{"formula": "Ca2RhPd3As4", "sg": "P-4m2", "xc": "r²SCAN", "density [g/cm³]": 7.08}
{"formula": "Pt7Cu2", "sg": "P-31m", "xc": "r²SCAN", "energy of formation [eV per atom]": -0.10}
{"formula": "Mo₃La₂O₁₂", "sg": "C2/c", "xc": "r2SCAN shifted to the HSE06 gap", "onset of direct absorption at 1 per μm [eV]": 5.17, "calculated onset above band gap [eV]": 0.07, "onset of direct absorption at 10 per μm [eV]": 5.31, "direct absorption at 589 nm [per μm]": 0.00, "efficiency of an ideal solar cell 0.5 μm thick by direct absorption [%]": 0.0}
{"formula": "SnInBiO₆", "sg": "P4₂nm", "xc": "r²SCAN", "energy of formation [eV per atom]": -1.49}
{"formula": "AlVIr₂", "sg": "P4/mmm", "xc": "r²SCAN", "quadrupole coupling size (Al) [MHz]": 1.73, "highest NQR line (Al) [MHz]": 0.519}
{"formula": "AgNi₄La₂Ge₃", "sg": "P4̄m2", "xc": "r²SCAN", "energy of formation [eV per atom]": -0.55}
{"formula": "AlMn₂CrC", "sg": "P4/mmm", "xc": "r²SCAN", "permittivity at 633 nm (ε1)": 3.3, "permittivity at 633 nm (ε2)": 17}
{"formula": "Sn₂Y₅Sb₂", "sg": "Cmce", "xc": "r2SCAN+rVV10", "shear modulus [GPa]": 34.4, "Young's modulus [GPa]": 88.0, "Poisson ratio": 0.28, "density [g/cm³]": 6.07, "hydrostatic bulk modulus [GPa]": 65.6, "universal anisotropy index": 0.97}
{"formula": "orthorhombic ZnSb", "sg": "Pbca", "xc": "r²SCAN", "nearest neighbours (Zn–Sb) [Å]": 2.66, "nearest neighbours (Zn–Zn) [Å]": 2.66}
{"formula": "Ru₅MnNb₆", "sg": "Immm", "xc": "r²SCAN", "states at the Fermi level [per eV per atom]": 0.79}
{"formula": "PuSc₂Li₃Se₆", "sg": "C2/m", "xc": "r²SCAN", "net moment [μB per atom]": 0.00}
{"formula": "V₃ZnO₈", "sg": "Iba2", "xc": "r2SCAN+U", "net moment [μB per atom]": 0.08}